Task: estimate the HSE06 result for trigonal ordered MoS0.5SeTe0.5 in P3m1.
Answer: computed minimum vertical band gap 1.036 eV

Task: estimate the HSE06 result for monoclinic YAgSe2 in C2/m ((100) in-plane biaxial strain of -3%).
Answer: computed minimum vertical band gap 2.344 eV